Calculated properties

crystal; space group; case; functional; result
PbNb2O6; R3; +0.5% biaxial strain in the (0001) plane; HSE06@PBE; calculated energy gap 4.5 eV
hexagonal tantalum diboride; -; under +1.12% shear between [11-20] and [1-100]; PET-MAD-S 1.6 (machine-learned potential); minimum optical phonon frequency ω_min at the Γ point (imaginary modes negative) 412.1 cm-1